We ran r2SCAN-D4//ωB97X-D3(BJ) on the gas-phase ion-pair formation e⁻ + Fe(CO)3(NMe3) → Fe(CO)3⁻ + NMe3⁺ + e⁻ (remark: not checked against measurements; a ground state's spin is unsure) and found that its thermochemical threshold energy at 0 K is 7.05 eV. We ran scalar-relativistic r2SCAN on the indium–antimony neutral-atom pair in isolation (lowest state found, referenced to the free atoms) (remark: not checked against measurements) and found that its interaction energy (0.35 Å apart) is 9277.9 eV, its interaction energy (0.4 Å apart) is 6455.8 eV, its interaction energy (0.45 Å apart) is 4693.5 eV, its interaction energy (0.5 Å apart) is 3492.8 eV, its interaction energy (0.6 Å apart) is 1985.5 eV and its interaction energy (0.7 Å apart) is 1152.8 eV. We ran PBEsol on an Al substitutional on In in bixbyite indium oxide (Ia-3) (In site with S6 symmetry, neutral charge state) and found that its distance from Al to O (the 6 nearest O) is 1.99 Å and its stretching force constant between Al and O (the 6 nearest O) is 1.2 eV/Å². We ran LDA on polar orthorhombic (Pca21) ZrO2 with Sr on 3.12% of the cation sites and compensating vacancies on 1.56% of the O sites (film orientation (111), biaxial strain +2%, alloy model: one Zr31SrO63 SQS, domain state: single, tensor axes: 1 = long axis, 3 = P direction from the fluorite reference) (remark: not checked against measurements) and found that its elastic constant C44 is 75 GPa, its elastic constant C55 is 67 GPa and its elastic constant C66 is 98 GPa. When one Ag atom on free-standing pristine monolayer h-BN, at 6% biaxial tension is calculated with r2SCAN+rVV10 (remark: this method missed its lab check), the binding energy (at its deepest site, against the free atom, positive if bound) is 0.34 eV, the energy relative to the free atom (at the transition state for passing through) is 5.69 eV, the energy relative to bulk Ag (at its deepest site) is 2.83 eV and the energy relative to bulk Ag (at the transition state for passing through) is 8.86 eV. When the gas-phase reaction AsCl2(NiPr2) → AsCl2 + NiPr2 is calculated with r2SCAN-D4//PBE0-D3(BJ) (remark: not checked against measurements), the bond dissociation enthalpy at 298 K is 221.4 kJ/mol. When an H atom (neighbours Zn at 1.67 Å (which has 3 O), In at 1.96 Å (5 O); nearest O at 2.43 and 2.52 Å) at interstitial H (charge -1; as H on metal; nearest metals Zn at 1.7 Å, In at 2.0 Å, Ga at 2.7 Å, In at 3.2 Å and In at 3.3 Å) in amorphous In-Ga-Zn oxide (In:Ga:Zn = 2:1:1) is calculated with r2SCAN (remark: such values missed their lab check, which had only other elements; a learned potential made the glass; usually not the lowest form at this charge), the quadrupole coupling C_Q of ²H is 0.041 MHz and the field-gradient asymmetry η is 0.68. We ran r2SCAN+rVV10//rev-vdW-DF2 on the reaction SiH3F* → SiH3* + F* on Si-terminated NiSi2(111) (remark: not checked against measurements) and found that its reaction energy (each species adsorbed separately) is -1.02 eV. We ran r2SCAN-D4//PBE0-D3(BJ) on the gas-phase reaction Ta2Cl10 → 2 TaCl5 (remark: not checked against measurements) and found that its dissociation enthalpy at 298 K is 49.3 kJ/mol. We ran ωB97M-V//ωB97X-D3(BJ) on the gas-phase dissociative electron attachment e⁻ + i-C4H10 → iBu⁻ + H (parent molecule: isobutane) (remark: not checked against measurements) and found that its thermochemical threshold energy at 0 K is 4.24 eV. When an N atom (bonded to 2 C and Zr, and to Ga of the surface) of intact adsorbed ZrCp(NMe2)3 on clean amorphous InGaZnO4 (θ = 0.86 nm⁻²) is calculated with HSE06 ΔSCF on r2SCAN+rVV10 geometries (remark: its lab check passed, but had no case like this; one small patch, and a learned potential made the glass; at best metastable, as a reacted form is lower), the core-level N 1s binding energy (from the vacuum level of the adsorbate-free surface, calibrated to one measured line) is 404.16 eV. We ran PBE0-D3(BJ) on the gas-phase reaction Al(CF3)Cl2 → Al(CF3)Cl + Cl and found that its Al-Cl distance to the leaving ligand in the reactant is 2.067 Å, its total Wiberg-Mayer bond order to the leaving ligand is 0.99, its relaxed force constant of the bond that breaks is 284 N/m, its Bader charge on the leaving ligand in the reactant is -0.80 e and its electronic dissociation energy to unrelaxed fragments is 481 kJ/mol. When an H atom (of a hydroxyl; nearest O at 1.044 and 1.34 Å; its O has Zn at 1.93 Å (which has 4 O), In at 2.13 Å (6 O), In at 2.29 Å (5 O)) at interstitial H (charge -1; as a hydroxyl; nearest metals Zn at 2.3 Å, Ga at 2.4 Å, Ga at 2.4 Å, In at 2.8 Å and In at 2.9 Å) in amorphous In-Ga-Zn oxide (In:Ga:Zn = 2:2:1) is calculated with r2SCAN (remark: such values missed their lab check, which had only other elements; a learned potential made the glass; it may ionize in a larger cell; metals trap two of the electrons, and in HSE06 such forms are almost never as stable as charge +1), the quadrupole coupling C_Q of ²H is 0.116 MHz and the field-gradient asymmetry η is 0.14. We ran r2SCAN on polar orthorhombic (Pca21) HfO2 with Al on 6.25% of the cation sites, Si on 3.12% of the cation sites and compensating vacancies on 1.56% of the O sites (stress-free, one quasi-random Hf29Al2SiO63 cell) (remark: not checked against measurements) and found that its calculated band gap (counting any defect levels) is 4.37 eV. We ran RPBE on r2SCAN+rVV10 geometries on one platinum atom on an unsupported GaSe monolayer with one selenium vacancy on the upper side (remark: the same calculation in r2SCAN+rVV10 missed its lab check) and found that its binding energy (at its deepest site, against the free atom, positive if bound) is 6.13 eV. When the gas-phase reaction Ca(EtCp)2 → Ca(EtCp) + EtCp is calculated with a collision-limit estimate on CCSD(T)//PBE0-D3(BJ) (remark: not checked against measurements), the log10 of an upper bound on the high-pressure rate constant in s⁻¹ (200 °C) is -23.0, the log10 of an upper bound on the high-pressure rate constant in s⁻¹ (300 °C) is -15.4 and the log10 of an upper bound on the high-pressure rate constant in s⁻¹ (400 °C) is -10.1. When a free-standing (100) film of 3 cation layers cut from body-centred tetragonal (P42/mnm) GaN (indices in the a, b, c = 5.5, 5.5, 3.2 Å setting, adsorbate-free) is calculated with r2SCAN+rVV10 (remark: not checked against measurements), the mean cation Bader charge in cation layer 1 (counted from the surface, mean of both faces) is 1.60 e and the mean cation Bader charge in cation layer 2 (counted from the surface, mean of both faces) is 1.62 e. We ran r2SCAN on an added K atom in a-SiOCN (11% H) (total charge +1, sample mean over the set of cells) (remark: the glass is a bond-switching model) and found that its Bader charge of K (at the transition state of migration) is 0.88 e, its net spin moment (at the transition state of migration) is 0 μB, its distance from K to its nearest atom (at the transition state of migration) is 2.47 Å and its strain energy of the glass (at the transition state of migration) is 0.54 eV. When Ir grown pseudomorphically on Ag(111) is calculated with r2SCAN+rVV10 (remark: this method missed its lab check on wetting), the energy per atom to add monolayer 1 from the unstrained bulk metal (negative if it wets) is 1.42 eV, the energy per atom to add monolayer 2 from the unstrained bulk metal is 0.25 eV, the energy per atom to add monolayer 3 from the unstrained bulk metal is 0.16 eV, the change in surface energy from the first monolayer, against the bulk metal is 3.16 J/m², the binding energy per atom of the first monolayer against free atoms (positive if bound) is 6.16 eV and the energy per atom to bury the first monolayer under the substrate's top layer is -0.39 eV. When substitutional Ni on Al sites at the Σ5 (210)[001] STGB in L1₂ Al3Sc (segregant areal density 0.89 nm^-2) is calculated with r2SCAN (remark: not checked against measurements), the segregation energy from the same sort of site in bulk Al3Sc (negative if bound) (most stable site) is -0.96 eV. When the etch step (*Si)SiF3 + HF(g) + NH3(g) → *SiH + NH3(g) + SiF4(g) (HF breaking the last Si-Si back bond, with NH3 as the proton's relay; once the site has reacted with 2 HF) on Si(100)-(2×1) passivated with one H per dimer atom (two per dimer) (surface unit cell of 1.18 nm²) is calculated with transition-state theory on r2SCAN+rVV10 (remark: this method missed its lab check on barriers; a higher saddle may lie on the way), the log10 of the rate constant of crossing the barrier in s⁻¹ (from an intermediate, 25 °C) is 3.3, the log10 of the rate constant of crossing the barrier in s⁻¹ (from an intermediate, 250 °C) is 7.6 and the log10 of the rate constant of crossing the barrier in s⁻¹ (from an intermediate, 600 °C) is 9.9. We ran r2SCAN on wurtzite AlN alloyed with Be and Hf at 25% and 25% of the cation sites, respectively (fully relaxed, single Al24Be12Hf12N48 SQS) and found that its static permittivity perpendicular to c (at fixed strain) is 11.06 and its static permittivity along c (at fixed strain) is 18.82. When the Cl_O defect in a-Ga-Zn-O (Ga/Zn = 5/1) (on a host O site, original nearest neighbours Ga (1.90 Å), Ga (1.92 Å), Zn (2.01 Å) and Zn (2.12 Å)) is calculated with DD-PBE0 (remark: a learned potential made the glass; not checked against measurements; one site in one model), the reaction energy of filling the O vacancy (negative if favourable) (from ½Cl2, charge 0 when empty and +1 when filled, Fermi level at the conduction band minimum) is -0.05 eV and the reaction energy of filling the O vacancy (negative if favourable) (from ½Cl2, charge +2 when empty and +1 when filled, Fermi level at the conduction band minimum) is -2.87 eV. When SnCl4 on clean NiAl(110) (coverage 1.08 per nm², reacted: split into SnCl3 (on Al and Ni) and Cl (on Al and Ni), 1 Sn-Cl bond opened) is calculated with r2SCAN+rVV10 (remark: this method missed its lab check; other products may be lower), the reactive adsorption energy from the gas (negative if exothermic) is -3.23 eV.